Computed values

r²SCAN gives HfZr2N (hafnium zirconium nitride) [C2221] a ⟨γ⟩_Wulff of 2.06 J/m², a particle flatness (Wulff model) of 1.02, a Wulff shape elongation of 1.1, a sphericity of the Wulff shape of 0.96 and a ΔE_f (5 nm particle) of -0.752 eV atom⁻¹.

r2SCAN+rVV10 gives Li2SrI4 (lithium strontium iodide) [Pnma] (remark: with most of the surface rearranged) a ⟨γ⟩_Wulff of 0.23 J/m², a Wulff area ratio A_{hkl}/A_total for the dominant form of 42 %, a particle flatness (Wulff model) of 1, a Wulff shape elongation of 1.508, a sphericity of the Wulff shape of 0.91 and a ΔE_f (5 nm particle) of -1.529 eV atom⁻¹.

r2SCAN+rVV10 gives MnIrO4 [Cmmm] a ⟨γ⟩_Wulff of 1.81 J/m², a Wulff area ratio A_{hkl}/A_total for the dominant form of 39 %, a particle flatness (Wulff model) of 1.37, a Wulff shape elongation of 1.085, a sphericity of the Wulff shape of 0.91 and a ΔE_f (5 nm particle) of -1.346 eV atom⁻¹.

r²SCAN predicts that K2NaFeO3 [P-1] has a ⟨γ⟩_Wulff of 0.50 J/m², a Wulff area ratio A_{hkl}/A_total for the dominant form of 27 %, a particle flatness (Wulff model) of 1.521, a Wulff shape elongation of 1.12 and a ΔE_f (5 nm particle) of -1.566 eV atom⁻¹.

GGA-PBEsol gives sodium trititanate [P21/m] a ⟨γ⟩_Wulff of 0.58 J/m², a Wulff area ratio A_{hkl}/A_total for the dominant form of 39 %, a particle flatness (Wulff model) of 1.41, a Wulff shape elongation of 1.21, a sphericity of the Wulff shape of 0.82 and a ΔE_f (5 nm particle) of -2.767 eV atom⁻¹.

GGA-PBEsol gives intermetallic InSn2Bi [I-42d] (remark: with most of the surface rearranged) a ⟨γ⟩_Wulff of 0.308 J/m², a Wulff area ratio A_{hkl}/A_total for the dominant form of 93 %, a particle flatness (Wulff model) of 1.03, a Wulff shape elongation of 1, a sphericity of the Wulff shape of 0.87 and a ΔE_f (5 nm particle) of 0.218 eV atom⁻¹.

r²SCAN gives ScHfSb (scandium hafnium antimonide) [I4/mmm] a ⟨γ⟩_Wulff of 1.17 J/m², a Wulff area ratio A_{hkl}/A_total for the dominant form of 43 %, a particle flatness (Wulff model) of 1.42, a Wulff shape elongation of 1, a sphericity of the Wulff shape of 0.90 and a ΔE_f (5 nm particle) of -0.520 eV atom⁻¹.

r²SCAN predicts that V3C (vanadium carbide) [C2221] has a ⟨γ⟩_Wulff of 2.98 J/m², a Wulff area ratio A_{hkl}/A_total for the dominant form of 29 %, a particle flatness (Wulff model) of 1.04, a Wulff shape elongation of 1.04, a sphericity of the Wulff shape of 0.97 and a ΔE_f (5 nm particle) of -0.086 eV atom⁻¹.

r2SCAN+rVV10 gives HfCuGe2 (hafnium copper germanide) [P4/nmm] a ⟨γ⟩_Wulff of 1.819 J/m², a Wulff area ratio A_{hkl}/A_total for the dominant form of 20 %, a particle flatness (Wulff model) of 1.01, a Wulff shape elongation of 1, a sphericity of the Wulff shape of 0.97 and a ΔE_f (5 nm particle) of -0.220 eV atom⁻¹.

r2SCAN+rVV10 gives Ni2MnTe3 [P63/mmc] (remark: with most of the surface rearranged) a ⟨γ⟩_Wulff of 0.47 J/m², a Wulff area ratio A_{hkl}/A_total for the dominant form of 46 %, a particle flatness (Wulff model) of 2, a Wulff shape elongation of 1, a sphericity of the Wulff shape of 0.85 and a ΔE_f (5 nm particle) of -0.178 eV atom⁻¹.

r²SCAN predicts that thortveitite (scandium disilicate) (face: (0 1 0)) has a ⟨γ⟩_Wulff of 1.20 J/m², a Wulff area ratio A_{hkl}/A_total for the dominant form of 46 %, a particle flatness (Wulff model) of 1.34, a Wulff shape elongation of 1.117, a sphericity of the Wulff shape of 0.89 and a ΔE_f (5 nm particle) of -3.325 eV atom⁻¹.

r²SCAN predicts that HfSnO4 [P2/c] has a ⟨γ⟩_Wulff of 1.49 J/m², a Wulff area ratio A_{hkl}/A_total for the dominant form of 29 %, a particle flatness (Wulff model) of 1.06, a Wulff shape elongation of 1.093, a sphericity of the Wulff shape of 0.94 and a ΔE_f (5 nm particle) of -2.676 eV atom⁻¹.

r2SCAN+rVV10 gives Sb3 Sc4 Te1 [P63/mmc] a ⟨γ⟩_Wulff of 1.07 J/m², a particle flatness (Wulff model) of 1.05, a Wulff shape elongation of 1, a sphericity of the Wulff shape of 0.96 and a ΔE_f (5 nm particle) of -1.002 eV atom⁻¹.

r²SCAN gives As1 Sc2 Se1 [R-3m] a ⟨γ⟩_Wulff of 0.635 J/m², a Wulff area ratio A_{hkl}/A_total for the dominant form of 100 %, a particle flatness (Wulff model) of 1, a Wulff shape elongation of 1.01, a sphericity of the Wulff shape of 0.81 and a ΔE_f (5 nm particle) of -1.640 eV atom⁻¹.

GGA-PBEsol predicts that intermetallic Ti5Sn4 [P63/mcm] has a ⟨γ⟩_Wulff of 1.44 J/m², a Wulff area ratio A_{hkl}/A_total for the dominant form of 52.1 %, a particle flatness (Wulff model) of 1.1, a Wulff shape elongation of 1, a sphericity of the Wulff shape of 0.95 and a ΔE_f (5 nm particle) of -0.213 eV atom⁻¹.

r²SCAN predicts that Ge3 Si3 V10 [Fmm2] has a ⟨γ⟩_Wulff of 2.276 J/m², a Wulff area ratio A_{hkl}/A_total for the dominant form of 30 %, a particle flatness (Wulff model) of 1.13, a Wulff shape elongation of 1, a sphericity of the Wulff shape of 0.97 and a ΔE_f (5 nm particle) of -0.304 eV atom⁻¹.

GGA-PBEsol predicts that Heusler Mn2VAl [Fm-3m] has a ⟨γ⟩_Wulff of 2.791 J/m², a particle flatness (Wulff model) of 1, a Wulff shape elongation of 1, a sphericity of the Wulff shape of 0.95 and a ΔE_f (5 nm particle) of -0.018 eV atom⁻¹.

GGA-PBEsol gives YHf2N3 (yttrium hafnium nitride) [P-3m1] a ⟨γ⟩_Wulff of 1.566 J/m², a Wulff area ratio A_{hkl}/A_total for the dominant form of 98 %, a particle flatness (Wulff model) of 1, a Wulff shape elongation of 1, a sphericity of the Wulff shape of 0.81 and a ΔE_f (5 nm particle) of -1.733 eV atom⁻¹.

r²SCAN predicts that PbTe2 (lead telluride) [I4/mcm] (face: (0 0 1)) has a ⟨γ⟩_Wulff of 0.19 J/m², a Wulff area ratio A_{hkl}/A_total for the dominant form of 68 %, a particle flatness (Wulff model) of 1.24, a Wulff shape elongation of 1, a sphericity of the Wulff shape of 0.92 and a ΔE_f (5 nm particle) of -0.224 eV atom⁻¹.

GGA-PBEsol predicts that gamma-titanium aluminide [P4/mmm] has a ⟨γ⟩_Wulff of 1.958 J/m², a particle flatness (Wulff model) of 1, a Wulff shape elongation of 1.18, a sphericity of the Wulff shape of 0.94 and a ΔE_f (5 nm particle) of -0.159 eV atom⁻¹.

r²SCAN predicts that TiSnO4 (titanium tin oxide) [P-421m] has a ⟨γ⟩_Wulff of 1.05 J/m², a Wulff area ratio A_{hkl}/A_total for the dominant form of 62 %, a particle flatness (Wulff model) of 1, a Wulff shape elongation of 1.59, a sphericity of the Wulff shape of 0.87 and a ΔE_f (5 nm particle) of -2.452 eV atom⁻¹.

r²SCAN predicts that intermetallic TiCuIn [P63/mmc] has a ⟨γ⟩_Wulff of 1.38 J/m², a Wulff area ratio A_{hkl}/A_total for the dominant form of 41.1 %, a particle flatness (Wulff model) of 1.06, a Wulff shape elongation of 1, a sphericity of the Wulff shape of 0.96 and a ΔE_f (5 nm particle) of 0.025 eV atom⁻¹.

GGA-PBEsol gives Cu1 In1 O3 S1 Sr2 [P4/nmm] (face: (0 0 1)) a ⟨γ⟩_Wulff of 0.68 J/m², a particle flatness (Wulff model) of 1, a Wulff shape elongation of 1.17, a sphericity of the Wulff shape of 0.89, a ΔE_f (5 nm particle) of -1.789 eV atom⁻¹ and a {001} Wulff area fraction of 7.4 %.

r²SCAN predicts that YSc2Si4 [Cmcm] has a ⟨γ⟩_Wulff of 1.16 J/m², a Wulff area ratio A_{hkl}/A_total for the dominant form of 26 %, a particle flatness (Wulff model) of 1.01, a Wulff shape elongation of 1.04, a sphericity of the Wulff shape of 0.94 and a ΔE_f (5 nm particle) of -0.527 eV atom⁻¹.